Calculated properties

* As3Se4 [#12]: r2SCAN+rVV10 net magnetization 0.0 μ_B/atom
* BaZnBi2 [#139]: PBEsol net magnetization 0.0 μ_B/atom
* PdTe5 [P-3m1]: r2SCAN net magnetization 0.0 μ_B/atom
* HfTeSe4 [P2/m]: vdW-DF-cx net magnetization 0.0 μ_B/atom